Calculated properties

At the r2SCAN+rVV10 level, Te2S3 in P3221 shows an energy of formation of 0.0 eV per atom.
According to r2SCAN+rVV10, Au₂MgS₂ in I4̄2d has an energy of formation of -0.6 eV per atom.